DFT results

Cu at the coincidence interface of Al(111) with Al2-terminated α-Al2O3(0001), one solute atom per 0.83 nm², with Al2O3 strained 2.8% and 2.8% to fit a 3:1 surface-cell match at 30° rotation / r2SCAN meta-GGA (remark: not checked against measurements; an idealized interface, with no sites tried inside the Al2O3; the interface's composition is only metastable; the fracture surfaces are metastable; the conductor would break within itself first) / free-surface segregation energy of a solute from a substitutional site in bulk Al to the Al fracture surface (negative if bound): 0.02 eV
first transition state (TS1) for breaking the Si-N bond of the Si3N4 model cluster Si(NH2)2(OH)-NHSiH3 with H3PO4 in water, 3 further explicit waters, etchant at 1 mol/L, associative path; at this point: Si-O forms and 3 H transfers / B3LYP-D4/C-PCM / Si-N bond distance (bond to the leaving group): 1.726 Å / magnitude of the imaginary vibrational frequency: 585 cm^-1 / internuclear distance of the nascent Si–O bond: 1.971 Å / angle of the bond being formed to the leaving-group bond: 87 °
H-covered Si(001)-2×1, reaction SiH4(g) + H* → SiH3* + H2(g) (exchange with a surface group; the two bonds swap partners) at a surface Ge atom next to Si, 2.36 nm² cell / ωB97M-V//r²SCAN+rVV10 (remark: not checked against measurements) / activation energy from the adsorbed state: 2.73 eV / ΔETS with reactants at infinite separation as reference: 2.46 eV / barrier for the back reaction of the adsorbed products: 2.75 eV / effective energy barrier including the desorption step (largest climb from any state to any later state): 2.73 eV
amorphous In-Ga-Zn oxide (In:Ga:Zn = 1:1:2), O atom (bonded to 1 In, 1 Ga and 1 Zn; 2.86 Å from the defect) at an O vacancy holding one H (charge +1; as H on metal; the missing O was bonded to 2 Ga and 1 Zn; nearest metals Ga at 1.7 Å, Ga at 1.9 Å, Zn at 2.0 Å, In at 3.2 Å and Zn at 3.4 Å) / r2SCAN meta-GGA (remark: such values missed their lab check; a learned potential made the glass) / ¹⁷O C_Q: 5.45 MHz / EFG tensor asymmetry: 0.18